Simulation summary

Q: What does HSE06+D3 give for trigonal Al6Se5S (P3m1, #156) (pressure: 0.5 GPa)?
A: The effective mass of electrons is 0.47 m_e.

Q: What does DFT (LDA) give for Sn2ZrSe4Te2 (P-3m1)?
A: The average DOS within approximately ±0.2 eV of the Fermi level is 0.256 states/eV per atom.